According to r2SCAN, Sr3Si4 [Immm] has an elastic stiffness C11 of 109 GPa, an elastic stiffness C12 of 30.6 GPa, an elastic stiffness C13 of 28.7 GPa, an elastic stiffness C22 of 91.7 GPa, an elastic stiffness C23 of 25.6 GPa and an elastic stiffness C33 of 105 GPa.
At the r2SCAN level, orthorhombic HfTi3N4 [Cmmm] shows an elastic stiffness C11 of 531 GPa, an elastic stiffness C12 of 130 GPa, an elastic stiffness C13 of 194 GPa, an elastic stiffness C22 of 601 GPa, an elastic stiffness C23 of 133 GPa and an elastic stiffness C33 of 524 GPa.
According to r²SCAN+rVV10, triclinic C16H14N2O4 [P-1] has an elastic stiffness C45 of -10.2 GPa, an elastic stiffness C46 of 20.2 GPa and an elastic stiffness C56 of -17.8 GPa.
At the r2SCAN level, cubic Fe5Co24 [I-43m] shows an elastic stiffness C11 of 342 GPa, an elastic stiffness C12 of 144 GPa and an elastic stiffness C44 of 56.6 GPa.
At the r2SCAN level, Ni9Ge2S2 [I-4m2] shows an elastic stiffness C11 of 264 GPa, an elastic stiffness C12 of 131 GPa, an elastic stiffness C13 of 138 GPa, an elastic stiffness C33 of 248 GPa, an elastic stiffness C44 of 77.5 GPa and an elastic stiffness C66 of 76.4 GPa.
According to r2SCAN, Zr6CO2N3 [C2/m] has an elastic stiffness C11 of 386 GPa, an elastic stiffness C12 of 146 GPa, an elastic stiffness C13 of 161 GPa, an elastic stiffness C22 of 367 GPa, an elastic stiffness C23 of 164 GPa and an elastic stiffness C33 of 373 GPa.
According to r²SCAN+rVV10, monoclinic C22H28N2O2S2 [C2] has an elastic stiffness C11 of 17.8 GPa, an elastic stiffness C12 of 9.9 GPa, an elastic stiffness C13 of 9.6 GPa, an elastic stiffness C22 of 16.7 GPa, an elastic stiffness C23 of 8.1 GPa and an elastic stiffness C33 of 17.1 GPa.
According to r2SCAN, Ni3RhPd [P-1] has an elastic stiffness C44 of 88.9 GPa, an elastic stiffness C55 of 95.9 GPa, an elastic stiffness C66 of 75.9 GPa, an elastic stiffness C14 of 9.4 GPa, an elastic stiffness C15 of 0.6 GPa and an elastic stiffness C16 of 34.7 GPa.
According to r2SCAN, hexagonal Pd6Sn2Si [P-62m] has an elastic stiffness C11 of 232 GPa, an elastic stiffness C12 of 131 GPa, an elastic stiffness C13 of 135 GPa, an elastic stiffness C33 of 167 GPa and an elastic stiffness C44 of 69.0 GPa.
According to r2SCAN, orthorhombic Pd3Ag4 [Immm] has an elastic stiffness C44 of 66.3 GPa, an elastic stiffness C55 of 25.6 GPa and an elastic stiffness C66 of 65.6 GPa.
At the r²SCAN+rVV10 level, monoclinic BiPdIn2S6 [P21/m] (remark: elastically unstable) shows an elastic stiffness C11 of 51.6 GPa, an elastic stiffness C12 of 16.8 GPa, an elastic stiffness C13 of 24.4 GPa, an elastic stiffness C22 of 96.5 GPa, an elastic stiffness C23 of 25.9 GPa and an elastic stiffness C33 of 71.8 GPa.
According to r2SCAN, Co2AuSi4 [R-3m] has an elastic stiffness C11 of 249 GPa, an elastic stiffness C12 of 139 GPa, an elastic stiffness C13 of 77.1 GPa, an elastic stiffness C33 of 384 GPa, an elastic stiffness C44 of 25.5 GPa and an elastic stiffness C14 of -1.8 GPa.
At the r2SCAN level, orthorhombic SrNi2Zn3 [Cmcm] shows an elastic stiffness C11 of 111 GPa, an elastic stiffness C12 of 61.0 GPa, an elastic stiffness C13 of 41.9 GPa, an elastic stiffness C22 of 139 GPa, an elastic stiffness C23 of 72.5 GPa and an elastic stiffness C33 of 155 GPa.
According to r2SCAN, LaYO2Se [P21/m] has an elastic stiffness C11 of 123 GPa, an elastic stiffness C12 of 43.1 GPa, an elastic stiffness C13 of 58.8 GPa, an elastic stiffness C22 of 149 GPa, an elastic stiffness C23 of 52.4 GPa and an elastic stiffness C33 of 173 GPa.
At the r2SCAN level, Ti2Ni2InSb [I-42d] shows an elastic stiffness C11 of 241 GPa, an elastic stiffness C12 of 81.1 GPa, an elastic stiffness C13 of 82.2 GPa, an elastic stiffness C33 of 237 GPa, an elastic stiffness C44 of 69.1 GPa and an elastic stiffness C66 of 69.8 GPa.
According to r2SCAN, triclinic ErCuW2O8 [P-1] has an elastic stiffness C45 of -14.7 GPa, an elastic stiffness C46 of 0.0 GPa and an elastic stiffness C56 of 9.8 GPa.
According to r2SCAN, orthorhombic Rh5Ir [Cmmm] has an elastic stiffness C11 of 477 GPa, an elastic stiffness C12 of 209 GPa, an elastic stiffness C13 of 210 GPa, an elastic stiffness C22 of 474 GPa, an elastic stiffness C23 of 209 GPa and an elastic stiffness C33 of 475 GPa.
According to r2SCAN, Heusler YAu2In has an elastic stiffness C11 of 119 GPa, an elastic stiffness C12 of 92.8 GPa and an elastic stiffness C44 of 32.6 GPa.
At the r2SCAN level, RuAsP [Pmn21] shows an elastic stiffness C44 of 160 GPa, an elastic stiffness C55 of 89.7 GPa and an elastic stiffness C66 of 167 GPa.
According to r2SCAN, monoclinic Y6Au2Se3S [C2/m] has an elastic stiffness C46 of -9.9 GPa.
At the r2SCAN level, orthorhombic NbVCo [Amm2] shows an elastic stiffness C44 of 67.4 GPa, an elastic stiffness C55 of 65.3 GPa and an elastic stiffness C66 of 69.5 GPa.
According to r2SCAN, EuGaSn [P63/mmc] has an elastic stiffness C11 of 102 GPa, an elastic stiffness C12 of 29.5 GPa, an elastic stiffness C13 of 30.8 GPa, an elastic stiffness C33 of 52.6 GPa and an elastic stiffness C44 of 40.2 GPa.
At the r2SCAN level, orthorhombic MoRh5 [Cmmm] shows an elastic stiffness C11 of 437 GPa, an elastic stiffness C12 of 213 GPa, an elastic stiffness C13 of 204 GPa, an elastic stiffness C22 of 438 GPa, an elastic stiffness C23 of 198 GPa and an elastic stiffness C33 of 439 GPa.
At the r2SCAN level, cubic NiCd [Fd-3m] shows an elastic stiffness C11 of 172 GPa, an elastic stiffness C12 of 73.4 GPa and an elastic stiffness C44 of 38.0 GPa.